DFT results

With HSE06 hybrid DFT, we obtain for lanthanum substituting for germanium (La$_{\mathrm{Ge}}$) in cristobalite-like germanium diselenide (space group I-42d) an off-centre displacement of the La atom at charge +1 of 2.45 Å.